## In2Ga2P2BiSb (P3m1), 2 + 2 superlattice
DFT (PBEsol) results
mass per unit volume: 5.740 g/cm^3
average nearest-neighbour interatomic distance: 2.566 Å
cell parameter a: 4.211 Å
cell parameter along the c axis: 28.70 Å
avg. distance from Sb to its 4 NNs: 2.707 Å
avg. distance from Bi to its 4 NNs: 2.805 Å